Calculated properties

r2SCAN meta-GGA predicts that Sr4CuNi3Ge2Si2 [Fmm2] (remark: doubtful: the cell and its end members may not have kept one structure) has a mixing energy relative to Sr2Ni2GeSi and Sr2Cu2GeSi in the P4mm structure of 8.522 meV per atom.
DFT (PBEsol) predicts that Sr4Cu3NiGe2Si2 [Fmm2] (remark: doubtful: the cell and its end members may not have kept one structure) has a mixing energy relative to Sr2Ni2GeSi and Sr2Cu2GeSi in the P4mm structure of 12.04 meV per atom.